Computed values

Formula & Space group & System & Theory & Remark & Workfunction [eV] \\
\hline
Mn5Co & Cmmm & (100) surface, 7.0 Å film & DFT (LDA) & doubtful & 4.52 \\